Within vdW-DF2, BuSH adsorbed on bare Mo(110) (undissociated, 0.89 molecules/nm²) (remark: at best metastable, as a reacted form is lower in r2SCAN+rVV10) is found to have a shortest adsorbate–surface S–Mo distance of 2.54 Å.